Calculated properties

- SnGe2I6 (Fdd2): r2SCAN+rVV10 G 9 GPa, E 22 GPa